First-principles data

a-HfO<sub>2</sub> functionalized with OH at 6.7 groups/nm², reacted HCOOH (split into CHO2 (on Hf) and H (on O)), coverage 0.84 per nm² by r2SCAN on r2SCAN+rVV10 geometries (remark: one small patch, and a learned potential made the glass; other products may be lower) => vacuum level with the adsorbate relative to that of the adsorbate-free surface -0.17 eV
non-crystalline In–Ga–Zn oxide with [In]:[Ga]:[Zn] = 4:2:3, Zn atom (bonded to 6 O; to 5 O without the defect; 3.64 Å from the defect) at an O vacancy (charge +2; the missing O was bonded to 2 In, 1 Ga and 1 Zn; nearest metals Ga at 2.0 Å, In at 2.1 Å, In at 2.5 Å, Zn at 2.6 Å and Zn at 3.2 Å) by HSE06 on r2SCAN geometries (remark: such values missed their lab check; a learned potential made the glass; the sign means little, as η is near 1) => ⁶⁷Zn quadrupole coupling C_Q (eQV_zz/h) -10.8 MHz
W(110)/a-HfO<sub>2</sub>/W(110) stack with 6.2 extra O atoms per nm², O atom (bonded to 3 Hf at 2.07 to 2.23 Å; 5.0 Å into the amorphous HfO2 from the electrode's outer plane) in a stack by PBEsol ΔSCF on r2SCAN geometries (remark: atoms' shifts narrowly missed their lab check; one small model of the interface; the stack has a lower, rebuilt form; the shift's zero is unsure by a few tenths of an eV) => O 1s binding energy shift relative to the average in amorphous HfO<sub>2</sub> at 3 to 5.5 Å from the metal -0.19 eV, O 1s binding energy shift due to initial-state effects, relative to the mean over O atoms in the amorphous HfO<sub>2</sub> lying 3 to 5.5 Å from the metal -0.17 eV, screening contribution to the O 1s binding energy shift relative to the average at 3–5.5 Å from the metal in amorphous HfO<sub>2</sub> -0.02 eV
hexagonal Ru (P6<sub>3</sub>/mmc, #194), atomic hydrogen adsorbed on the (0001) surface, unreconstructed, with the A step (close-packed, with a square microfacet), on the vicinal (01-19) surface with terraces 10.5 Å wide on average, between A and B steps in turn, one H per 8.1 Å of step by PBEsol (remark: not checked against measurements; the binding is too near zero to tell its sign) => step binding energy (most stable step site vs. most stable terrace site, positive if the step is favored) -0.04 eV, ΔE<sub>step</sub> per unit step length (H, terrace → step) 5 meV/Å, log10 enrichment factor of the preferred step site over the preferred terrace site from dilute-limit Boltzmann statistics at 25 °C -0.7, log10 enrichment factor of the preferred step site over the preferred terrace site from dilute-limit Boltzmann statistics at 200 °C -0.4, log10 enrichment factor of the preferred step site over the preferred terrace site from dilute-limit Boltzmann statistics at 400 °C -0.3
electron-impact fragmentation of TaCl<sub>5</sub>(CO) gas into the anion TaCl<sub>5</sub>⁻ and the cation CO⁺ by PBE0-D3(BJ)//ωB97X-D3(BJ) (remark: not checked against measurements) => thermochemical threshold at 0 K 11.93 eV
Cl adlayer on the Si-terminated t-WSi<sub>2</sub>(112) surface, 1.24 nm² cell by optB88-vdW//rev-vdW-DF2 (remark: not checked against measurements) => average formation energy per adsorbed species at 0.8 per square nanometre, relative to Cl<sub>2</sub> in the gas phase -2.43 eV, average formation energy per adsorbed species at 3.2 per square nanometre, relative to Cl<sub>2</sub> in the gas phase -2.38 eV, average formation energy per adsorbed species at 4.8 per square nanometre, relative to Cl<sub>2</sub> in the gas phase -2.34 eV
2H-WSe2 (P63/mmc), vacancy of Se next to interstitial H, 2H polytype, at the measured lattice, charge +1, C3v symmetry by r2SCAN => mean separation of the defect's hydrogen atom from 3 neighbouring tungsten atoms 2.043 Å, total spin magnetic moment 0 μ_B
orthorhombic ScNiP (Pnma, #62), r2SCAN structure, axes b < a < c by PBEsol (remark: its Fermi surface is small, so slight doping could change this greatly) => G/A (ballistic) across (111) 0.0422 ×10¹⁵ S/m²
GeH<sub>2</sub>(OH)–SiH<sub>3</sub> + H2O (aqueous Ge–Si cleavage, SiGe cluster model), 3 further explicit waters, in pure water, direct path with no adduct by B3LYP-D4/C-PCM (remark: this method missed its lab check; ωB97M-V's barriers for Ge and SiGe are far above those from measured etch rates) => ΔG at 25 °C from the lower to the upper of the two points defining the ωB97M-V barrier 176.0 kJ/mol
CrB-type TaB, r2SCAN structure, axes c < a < b by r2SCAN+SOC => G/A (ballistic) across (111) 0.432 ×10¹⁵ S/m²
cubic Rh (Fm-3m, #225) by PBEsol + non-self-consistent spin-orbit coupling on rescaled r2SCAN geometries => Fermi-level density of states D(E<sub>F</sub>) of the bulk crystal 1.24 states/(eV atom)
α-cristobalite SiO2(101) with 4.9 single silanols per nm², C atom (in C7H12HfNO; bonded to 3 H and N; one of 2 alike) of the adsorbed product of the step O-Hf(C5H5)(NMe2)2* + H2O → O-Hf(C5H5)(NMe2)(OH)* + HNMe2 (earlier: HfCp(NMe2)3 binds at O-H and loses NMe2 as HNMe2), coverage 0.61 per nm² by r2SCAN ΔSCF on r2SCAN+rVV10 geometries (remark: not checked against measurements; the product may have lower forms) => binding-energy shift of the C 1s photoelectron line from that of C with 3 H and one N as bonded neighbours in the gaseous HfCp(NMe2)3 precursor 0.27 eV, initial-state shift ΔE<sub>init</sub>(C 1s) relative to C bonded to 3 H and N in a free CpHf(NMe2)3 molecule 0.69 eV, final-state term of ΔE<sub>B</sub>(C 1s) relative to C bonded to 3 H and N in gaseous Hf(C5H5)(NMe2)3 -0.42 eV
loss of one H atom from adsorbed SiH<sub>3</sub>Cl to the surface, forming SiH<sub>2</sub>Cl* and H*, on Si-terminated Mo<sub>5</sub>Si<sub>3</sub>(110) by harmonic transition-state theory on optB88-vdW//rev-vdW-DF2 (remark: the same calculation in rev-vdW-DF2 missed its lab check on barriers; the barrier may be too low, as DFT didn't follow the whole path; it probably has a faster way to split) => log10 of the rate constant of the forward reaction in s⁻¹ at 200 °C 12.7, log10 of the rate constant of the forward reaction in s⁻¹ at 300 °C 12.7, log10 of the rate constant of the forward reaction in s⁻¹ at 400 °C 12.7, log10 of the site-normalized backward rate constant in s⁻¹ at unit coverages, 300 °C 6.0, log₁₀ of the surface reaction probability per collision from the gas phase at 300 °C 0.0
reactant complex of the gas-phase protolysis Ir(C2H4)2Cp + HCOOH → Ir(C2H4)2(HCOO) + CpH, singlet by ωB97X-D3(BJ) => ΔS(298 K, 1 bar) relative to separated reactants -161.6 J/(mol K), Hirshfeld charge of the first reactant fragment 0.06 e
brookite TiO2 with 2 Pb for Ti and 2 O vacancies in 8 formula units, lowest arrangement found, stress-free by r2SCAN+rVV10 (remark: this method missed its lab check; the rutile cell is probably only metastable; the rutile cell is partly reconstructed; the brookite cell is probably only metastable; the brookite cell is partly reconstructed; these methods wrongly put other TiO2 phases below rutile; the brookite cell's phonons weren't tested) => total-energy difference (this phase minus rutile) -85.4 meV per formula unit
fluorinated wurtzite ZnO(10-10), with 11.9 F per nm², surface Zn atom (bonded to 3 O, and to Cl of the adsorbate; 2.6 Å below the adsorbate-free surface's top heavy atom) beside reacted MoO2Cl2 (split into ClMoO2 (on F, O and Zn) and Cl (on Zn)), coverage 0.75 per nm² by r2SCAN ΔSCF on r2SCAN+rVV10 geometries (remark: its lab check passed, but had no case like this; the surface is metastable, as it has a lower form; its calibration, in a metal, may not carry over; other products may be lower) => zinc 2p3/2 ionisation energy referred to the adsorbate-free surface's vacuum level after calibration against a single measured line 1028.13 eV